trigonal CdH<sub>2</sub>O<sub>2</sub> (P-3m1), +3% [11-20] uniaxial strain; DFT (LDA); mean electron mass 0.30 electron masses
cubic Cs<sub>4</sub>ZnCl<sub>6</sub> (Im-3m); DFT (LDA); mean electron mass 0.48 electron masses
monoclinic LaScHf<sub>2</sub>O<sub>7</sub> (C2), uniaxial strain ∥ [010]: +1.6%, transverse dimensions constant; DFT-PBEsol; mean electron mass 0.51 electron masses
trigonal ordered CuGa<sub>0.5</sub>Al<sub>0.5</sub>O<sub>2</sub> (P-3m1), -3% (0001) biaxial strain; DFT-r2SCAN; mean electron mass 0.56 electron masses
orthorhombic ordered PbS<sub>0.5</sub>Se<sub>0.5</sub> (Pmm2); MS2; mean electron mass 0.14 electron masses
tetragonal Ba<sub>3</sub>ZrHf<sub>2</sub>O<sub>9</sub> (P4/mmm), +1.5% [001] uniaxial strain; revPBE; mean electron mass 0.49 electron masses
trigonal SnZnSSe (P3m1); DFT-PBE; mean electron mass 0.41 electron masses
GaAs, under +1.5% shear between [110] and [001]; PBE+D3 (remark: doubtful: the gap is so narrow that the bands may be inverted); mean electron mass 0.02 electron masses [observed: unstrained GaAs (F-43m): electron mass 0.067 m_e (bulk)]
hexagonal SiS<sub>2</sub> (P6<sub>2</sub>22); DFT-PBE; mean electron mass 0.31 electron masses
cubic KBiTi<sub>2</sub>O<sub>6</sub> (Fm-3m), pressurized to 4 GPa; DFT-r2SCAN; mean electron mass 0.31 electron masses
GeS, nanosheet, -0.8% in-plane uniaxial strain perpendicular to the shortest lattice vector; DFT-PBEsol; mean electron mass 0.17 electron masses
SnMgSiGeN4 (Cm), +2% biaxial strain in the (001) plane; DFT-r2SCAN; mean electron mass 0.64 electron masses
8H-SiC (P6<sub>3</sub>mc), +0.75% [11-20] uniaxial strain; DFT-PBE; mean electron mass 0.39 electron masses [observed: unstrained SiC (α, wurtzite, P63mc): electron mass 0.6 m_e]
trigonal TiSi<sub>3</sub>O<sub>8</sub> (P3m1), +1.5% (10-10) biaxial strain; DFT (LDA) (remark: doubtful); mean electron mass 4.80 electron masses
Al4TeSeS2 (P3m1); LAK; mean electron mass 0.83 electron masses
monoclinic YScAlN<sub>3</sub> (Cm), +3% [010] uniaxial strain; DFT-r2SCAN (remark: doubtful); mean electron mass 0.33 electron masses
RbV2O5 (Pmmn); DFT-r2SCAN (remark: doubtful); mean electron mass 6.32 electron masses
orthorhombic ordered Ge<sub>0.0625</sub>Si<sub>0.9375</sub> (Amm2); DFT-PBEsol; mean electron mass 0.26 electron masses
orthorhombic LuSBr (Pmmn); DFT-PBE; mean electron mass 0.60 electron masses
orthorhombic ZrSi<sub>2</sub>O<sub>6</sub> (C222), pressurized to 12 GPa; DFT-PBE; mean electron mass 0.77 electron masses
tetragonal Ba<sub>2</sub>SrTi<sub>3</sub>O<sub>9</sub> (P4mm); DFT-PBEsol; mean electron mass 0.58 electron masses
orthorhombic AlBN<sub>2</sub> (Pmc2<sub>1</sub>); DFT-PBEsol; mean electron mass 0.69 electron masses
hexagonal NaZnCO<sub>3</sub>F (P-6m2); DFT-r2SCAN; mean electron mass 0.45 electron masses
monoclinic HfPtS<sub>4</sub> (P2/m), +0.8% (001) biaxial strain; optB88-vdW (remark: doubtful: the k-points may have missed a band edge, or a crossing of bands); mean electron mass 0.45 electron masses
cubic Cs<sub>2</sub>AgYCl<sub>6</sub> (Fm-3m), uniaxial strain ∥ [001]: +4.5%, transverse dimensions constant; DFT-PBEsol; mean electron mass 0.38 electron masses
GaS (R3m); MS2; mean electron mass 0.45 electron masses
SiF4 (I4/mmm), at 2 GPa; r2SCAN+D3(BJ); mean electron mass 0.61 electron masses
tetragonal PbSnO<sub>2</sub> (P4mm), uniaxial strain ∥ [110]: +1.5%, transverse dimensions constant; DFT (LDA); mean electron mass 0.25 electron masses
orthorhombic ordered Sn<sub>0.75</sub>Si<sub>0.25</sub>O<sub>2</sub> (Cmmm); AM05; mean electron mass 0.21 electron masses
monoclinic ordered In<sub>0.75</sub>Al<sub>0.25</sub>N (Pc); DFT-PBEsol; mean electron mass 0.07 electron masses
orthorhombic ordered SnS<sub>1.5</sub>Se<sub>0.5</sub> (Ima2), -1% (001) biaxial strain; PBE+D3; mean electron mass 0.36 electron masses
hexagonal La2O3 (P-3m1), +3% biaxial strain in the (0001) plane; DFT-PBE; mean electron mass 1.28 electron masses